Computed values

Within r2SCAN, La at the Σ5 symmetric tilt grain boundary with [001] tilt axis and (210) GB plane in bcc Mo (on the Mo site under the strongest compression, 1 solute/0.89 nm²) (remark: this method missed its lab check) is found to have a segregation energy from a substitutional site in bulk Mo (negative if bound) of -0.05 eV.